Within r2SCAN, the (11-20) surface plane of BaSrPtGe (R3m, #160) (film thickness 6.6 Å) is found to have a surface formation energy of 0.62 J/m².
Within HLE17, TiV3O8 (C222, #21) is found to have a total magnetic moment per atom of 0.25 μB per atom.
Within MVS, a neutral Ni vacancy (next to 11 Ni and 1 Sb) in Ni8Sb (I4/mmm) (27-atom cell) is found to have a mean density of states in a window of roughly ±0.4 eV centred on E_F of 1.247 states/eV per atom, a spin polarisation near the Fermi level of -70.45 %, a net spin magnetisation per cell of 12 μB and a largest on-site spin moment of 0.710 μB.
Within HSE12, the (10-10) surface plane of Mg3RhPt2In3 (P-62m, #189) (film thickness 13.3 Å) is found to have a work function of 4.08 eV.